First-principles data

[RPBE//r2SCAN+rVV10] LaCl3 (10-10), reaction La(OH)* + 2 Cl* → La vacancy + LaCl2(OH)(g) at a top La atom (originally bonded to 8 Cl), 1.96 nm² supercell (remark: not checked against measurements): ΔE_des of the etch product = 2.48 eV
[r2SCAN meta-GGA] polar orthorhombic (Pca21) ZrO2 with Ce on 12.5% of the cation sites, biaxially strained (+2%) (001) film, single Zr28Ce4O64 SQS, coherent polarization reversal by exchange of the polar and nonpolar spacer layers (remark: not checked against measurements): switching barrier Eb = 9.9 meV per formula unit, relative energy of the reversed state (initial state = 0, dopants not redistributed) = 3.8 meV per formula unit, spontaneous polarization Ps (half the switched charge along c) = 37.0 μC/cm²
[r2SCAN+rVV10] monoclinic (P21/c) Hf0.5Zr0.5O2 with N on 3.12% of the anion sites and F on 3.12% of the anion sites, σ = 0, single SQS configuration, Hf16Zr16O60N2F2: density = 7.957 g/cm³, effective phonon frequency of the polar modes = 351 cm⁻¹
[r2SCAN meta-GGA] diamond cubic Si (Fd-3m), In on Si's site next to interstitial Fe, in its lowest form at each charge: relaxation volume in charge state 0 = 14.5 Å³, lowest (most negative or least positive) strain derivative of the formation energy among defect orientations, (001) biaxial tension, q = 0 = -122 meV/%, largest (most positive or least negative) strain derivative of the formation energy among defect orientations, (001) biaxial tension, q = 0 = -88 meV/%, minimum ∂E_form/∂ε over orientations, uniaxial tension along [110] with lateral relaxation, charge state 0 = -59 meV/%, highest slope of formation energy vs. tensile strain among defect orientations, uniaxial stress along [110], charge 0 = -23 meV/%
[r2SCAN on r2SCAN+rVV10 geometries] clean β-Si3N4(0001) surface, surface Si atom (bonded to 3 N, and to Si of the adsorbate; 0.1 Å below the adsorbate-free surface's top heavy atom) beside the adsorbed product of the step SiCl3* → SiCl2* + Cl* (earlier: Si2Cl6 dissociates at its bond to SiCl3; SiCl3 = trichlorosilyl), at a coverage of 0.67/nm² (remark: the surface is metastable, as it has a lower form; the product may have lower forms): initial-state Bader charge of Si (no core hole) = 2.35 e, Bader charge on Si in the core-hole state, including the charge of the hole = 1.81 e
[r2SCAN+rVV10] I-adsorbed Rh(100) (θ = 0.9 I/nm², initially adsorbate-free surface), reaction 1/2 I2(g) → I(surface), 1.15 nm² supercell (remark: this method missed its lab check; its electronic state is in doubt): mean reaction energy between zero coverage and this coverage = -3.06 eV
[harmonic transition-state theory on r2SCAN+rVV10//rev-vdW-DF2] the reaction SiClI2* → SiClI* + I* on Si-terminated Mo5Si3(110) (remark: the same calculation in rev-vdW-DF2 missed its lab check on barriers; further bonds break past the saddle): log10 k_fwd (s⁻¹) at 200 °C = 10.8, log10 k_fwd (s⁻¹) at 300 °C = 11.1, log10 k_fwd (s⁻¹) at 400 °C = 11.4, log10 kb (s⁻¹ per site, unit coverages) at 300 °C = 0.7
[DD-r2SCAN] rock-salt MgO, gallium at the magnesium position (GaMg), spin magnetic moments of 1 and 0 μB in charge states 0 and -1, respectively (remark: one charge is never the lowest (negative U); such values missed their lab check): relaxation energy in charge state 0, from the equilibrium geometry of charge state -1 = 1.57 eV, SHR in charge state 0, from the geometry of charge state -1 = 23, ħΩ (charge 0, 0/-1 configuration coordinate) = 64 meV, relaxation energy in charge state -1, from the equilibrium geometry of charge state 0 = 1.53 eV, SHR in charge state -1, from the geometry of charge state 0 = 21, ħΩ (charge -1, 0/-1 configuration coordinate) = 68 meV
[ωB97M-V//ωB97X-D3(BJ)] gas-phase dissociative electron attachment e⁻ + Co(NH2)(iPr-amd) → Co(iPr-amd)⁻ + NH2, iPr-amd: N,N'-diisopropylacetamidinato (remark: not checked against measurements; a ground state's spin is unsure): thermochemical threshold at 0 K = 3.24 eV
[ωB97X-D3(BJ)] gaseous PdCl2(tmeda)⁻, doublet, anion of: dichloro(tetramethylethylenediamine)palladium: zero-point energy EZP = 6.212 eV
[DD-r2SCAN] ZB GaAs, gallium–hydrogen complex (Ga_{As}–H_{i}), spin magnetic moments of 0 and 1 μB in charge states +1 and 0, respectively (remark: the spin is unsure; such values missed their lab check): ħΩ (charge +1, +1/0 configuration coordinate) = 10 meV, relaxation energy in charge state 0, from the equilibrium geometry of charge state +1 = 0.39 eV, SHR in charge state 0, from the geometry of charge state +1 = 20, ħΩ (charge 0, +1/0 configuration coordinate) = 19 meV, PL FWHM (0 K, electron capture, initial charge +1) = 0.22 eV
[r2SCAN meta-GGA] Mo (Im-3m, No. 229), interstitial-interstitial C–H complex, supercell of 108 sites, pair distance 3.06 Å, 1 shared host neighbour, C with 6 and H with 4 neighbouring Mo (remark: not checked against measurements; the interaction reaches far, so further shells and periodic images may matter): binding energy Eb (positive values indicate an attractive interaction) = -0.064 eV
[RPBE] supported Cu_2 cluster on θ-TaN(0001) terminated by a complete NH layer at the next N positions, without surface reaction (remark: the same calculation in r2SCAN+rVV10 missed its lab check; an idealized termination): flat-lying to heaped or upright conversion energy = -0.68 eV
[r2SCAN with semicore states] amorphous indium gallium oxide with an atomic In:Ga ratio of 2:1, O atom (bonded to 3 In at 2.05 to 2.11 Å), pristine, quenched model 3 (remark: such values missed their lab check; a learned potential made the glass): oxygen-17 quadrupolar coupling C_Q = 4.83 MHz
[r2SCAN+rVV10] bare HfO2(-111) (monoclinic), reaction TiCl4 → TiCl3* + Cl* (dissociative adsorption), cell area 1.31 nm²: ΔZPE‡ relative to the adsorbed pre-reaction complex = 0.01 eV, ΔZPE‡ relative to the separated reactants = 0.03 eV, ZPE correction to the pre-reaction adsorption energy = 0.03 eV, ΔZPE of reaction from the separated reactants to the product = 0.04 eV
[ωB97M-V/C-PCM//B3LYP-D4] formation of NH3 and Hf(OH)4 from H2O and Hf(OH)3(NH2) in aqueous solution, 1 M in pure H2O, no dissociation, no explicit solvent waters (remark: checked against only a few measurements): free-energy change ΔG from reactants to products at 25 °C = -69.5 kJ mol⁻¹
[harmonic transition-state theory on optB88-vdW//rev-vdW-DF2] reaction Ru(MeCp)2* → Ru(cyclo[C(CH2)CHCHCHCH])(MeCp)* + H* on Ru(0001) precovered with 10.1 H per nm², supercell area of 1.59 nm² (remark: the same calculation in rev-vdW-DF2 missed its lab check on clean surfaces' barriers; the search may have missed a lower arrangement of the layer; may be too fast, as any rise to the separated fragments isn't counted): log10 k_fwd (s⁻¹) at 200 °C = 6.9, log10 k_fwd (s⁻¹) at 300 °C = 8.0, log10 k_fwd (s⁻¹) at 400 °C = 8.7
[r2SCAN + Kubo-Greenwood on PBEsol geometries] RuAl (Pm-3m, No. 221), Ru randomly substituted for Al, 11.8 per 100 lattice sites, i.e. 24% of the Al sublattice, ferromagnetic initialization, static lattice, directionally averaged (remark: this functional tends to overestimate metals' moments): ρ0↑ (↑ = spin parallel to the starting moments) = 300 μΩ-cm, spin-down residual resistivity (spin antiparallel to the initial moments) = 260 μΩ-cm
[r2SCAN-D4//ωB97X-D3(BJ)] post-reaction complex of the ligand exchange ScBr3 + TiCl4 → ScBr2Cl + TiBrCl3 in the gas phase, spin-zero state (remark: not checked against measurements): ΔH(298 K) relative to separated reactants = -75.3 kJ mol⁻¹
[HISS] ZrSiO4 (I41/amd), Y on Zr's site, net spin 2 μB at charge +1 and 1 μB at charge 0 (remark: such values missed their lab check): vertical emission energy for recombination of a conduction band electron with the defect in charge state +1 = 5.30 eV, E_abs for hole photoemission to the valence band from q = +1 (vertical) = 2.12 eV
[ωB97M-V/SMD//B3LYP-D4] cleavage of the Sn–O bond by H3PO4 in water for the SnF3-OSn(OH)3 cluster model of SnO2, plus 3 explicit H2O, etchant conc. 1 M, route beginning with attachment of the incoming group to the metal (remark: this method missed its lab check; includes the metal's uptake of water; the metal may hold too few waters; forms with a further bridge, which can be much lower, were left out): ΔG of the reactant complex vs. separated reactants (25 °C) = -142.6 kJ mol⁻¹, relative Gibbs energy ΔG of the intermediate (bond uncleaved, incoming non-water group bound to the metal, 25 °C, separated reactants as zero) = -186.5 kJ mol⁻¹, relative Gibbs energy of the post-reaction complex (25 °C, separated reactants as zero) = -153.4 kJ mol⁻¹
[ωB97M-V//ωB97X-D3(BJ)] the gas-phase protolysis SiF2I2 + HI → SiFI3 + HF: enthalpy change from reactants to products at 298 K = 71.5 kJ mol⁻¹, Gibbs free energy of reaction at 100 °C and 1 bar = 75.1 kJ mol⁻¹, Gibbs free energy of reaction at 200 °C and 1 bar = 76.4 kJ mol⁻¹, Gibbs free energy of reaction at 300 °C and 1 bar = 77.7 kJ mol⁻¹, Gibbs free energy of reaction at 400 °C and 1 bar = 79.0 kJ mol⁻¹
[PBEsol on HSE06 geometries] wurtzite AlN, silicon–titanium complex (SiAl–TiAl), charge +1, spin 1/2, about C1 symmetry, nucleus: Ti with 4 N at 1.95 to 2.06 Å, part of the defect and with the most spin (remark: transition-metal guests' couplings missed their lab check; much of the isotropic part may be the PAW potential's error; the orbital term is left out, and may be large): ⁴⁷Ti isotropic hyperfine coupling constant = 25.6 MHz
[PBEsol on r2SCAN geometries] Na atom inserted into amorphous Ru70Ta30, geometry-optimized from the largest cavities, site average (remark: the same calculation in r2SCAN missed its lab check; a learned potential made the glass; some hops end in hardly any well; a lower path may be missing; single hops understate the barrier to diffusion): min Em (single hop) = 1.90 eV
[spin-polarized r2SCAN+rVV10 on geometries relaxed without spin] polar Pca2_1 Hf0.5Zr0.5O2(001) slab between the Ti faces of two TiN(111) electrodes shorted together, 8 cation planes thick, ordered alloy, rock-salt TiN strained to fit the film, abrupt single-domain model, polarization counted from cubic fluorite, with 1/2 O removed for each outermost cation at its top interface, at the bottom electrode (remark: the same calculation in r2SCAN+rVV10 missed its lab check; includes any change in the interface's bonding): change in electron Schottky barrier height on polarization reversal (P away from minus toward the electrode) = 0.53 eV
[LAK on r2SCAN geometries] amorphous indium gallium zinc oxide with an atomic ratio of In:Ga:Zn = 2:3:1, O atom (bonded to 4 In; 2.87 Å from the defect) at an O vacancy (charge 0; the missing O was bonded to 2 In, 1 Ga and 1 Zn; nearest metals Zn at 1.6 Å, Ga at 1.7 Å, In at 2.4 Å, In at 2.6 Å and In at 3.5 Å) (remark: such values missed their lab check; a learned potential made the glass): oxygen-17 quadrupolar coupling C_Q = -1.29 MHz
[HSE06 hybrid DFT] zinc-blende CdTe, tin at the cadmium position (SnCd), ground-state configuration in each charge state (remark: not checked against measurements): formation energy relative to the unstrained crystal at -1.5% hydrostatic volume strain, charge +1, Fermi energy at the valence band edge = 63 meV, formation energy relative to the unstrained crystal at +1.5% hydrostatic volume strain, charge +1, Fermi energy at the valence band edge = -60 meV, ΔE_form (-2% biaxial strain, (001) plane, q = +1, EF at VBM) = 109 meV, ΔE_form (+2% biaxial strain, (001) plane, q = +1, EF at VBM) = 31 meV, change in defect formation energy at -1% strain under uniaxial stress along [110], charge state +1, Fermi level at the VBM = 52 meV, change in defect formation energy at +1% strain under uniaxial stress along [110], charge state +1, Fermi level at the VBM = 8 meV
[ωB97M-V//ωB97X-D3(BJ)] reactant complex of the gas-phase abstraction Mo((CH3)3CN)2Cl2 + CH3 → Mo(CH3C(CH2)(CH3)N)((CH3)3CN)Cl2 + CH4, spin-1/2 state (remark: not checked against measurements): ΔH(298 K) relative to separated reactants = -5.5 kJ mol⁻¹
[ωB97M-V/SMD//B3LYP-D4] the intermediate in the aqueous oxidation of the Ge-Ge bond of Ge(OH)F2-GeH3 (a cluster model of germanium) by HO2⁻, 3 further explicit waters, etchant at 1 mol/L, multistep oxidation; at this point: with the bond broken and nothing in its place: central Ge atomic charge (IAO) = 0.93 e, net atomic charge of the leaving Ge from IAO population analysis = 0.82 e
[r2SCAN meta-GGA] α-quartz SiO2, tin–vacancy complex (SnSi–VSi), spin magnetic moments of 0 and 1 μB in charge states 0 and -1, respectively (remark: a lower electronic state was found; the same atoms are lower as another defect; the carrier changes its orbital on the way; one vibration describes it poorly; from an extrapolated curve; such barriers missed their lab check, and real ones can be far lower): electron capture barrier Eb (classical, CCD, initial charge state q = 0) = 0.29 eV
[PBEsol on r2SCAN+rVV10 geometries] anatase-type TiO2 with Ti-site co-doping by 2 La and 1 W per 16 formula units, most stable of the configurations tested, unstressed, P1 space group, axes in the ideal anatase setting with a ≤ b (remark: not checked against measurements): mean Born effective charge Z*aa of La = 4.05 e, ⟨Z*bb⟩ of La = 4.55 e, mean lanthanum Born dynamical charge along c = 5.06 e, mean Born effective charge Z*aa of O = -3.06 e, ⟨Z*bb⟩ of O = -2.97 e, mean oxygen Born dynamical charge along c = -2.67 e
[r2SCAN on HSE06 geometries] C-type Y2O3, germanium at the yttrium position (GeY), S = 1/2 center of charge 0 and roughly C3 symmetry, on the Y site coordinated by 6 O at 2.28 Å on average (remark: this charge is never the stable one): spin population summed over all Ge atoms = 0.46 electrons, spin population summed over all O atoms = 0.50 electrons, spin population summed over all Y atoms = 0.04 electrons